According to DFT (LDA), Zr2S3Se (P3m1) has a formation energy of -1.75 eV/atom.

According to DFT (LDA), hexagonal MgCd2S3 (P63mc, hexagonal) (pressure: 4.5 GPa) has a calculated E_gap of 1.54 eV.

At the DFT (LDA) level, K3NaCrCl6 (R-3m) (at 8 GPa) shows a calculated E_gap of 0.00 eV.

At the r²SCAN+rVV10 level, trigonal ordered Sn0.75Si0.75Ge0.5C (P3m1, trigonal) (+1% uniaxial strain parallel to [1-100]) shows a DOS within ~0.4 eV of EF of 0.136 states/eV per atom.

At the DFT (r2SCAN) level, monoclinic CoPtGeSi (P21, monoclinic) (remark: doubtful: it includes the strain energy of another functional's geometry) shows a formation energy of -0.21 eV/atom.

At the PBE+D3(BJ) level, hexagonal ScIn2P2As (P-6m2, hexagonal) shows a formation energy of -0.20 eV/atom.

According to GW (G0W0 from PBE), ScInN2 (R-3m) (+1.6% biaxial strain in the (0001) plane) has a calculated E_gap of 2.78 eV.

According to DFT (LDA), CdZnSSe (P3m1) (+3.6% uniaxial strain along [0001]) has a wavenumber of the lowest-lying optical phonon at the Brillouin zone centre (negative if imaginary) of 48.76 cm-1.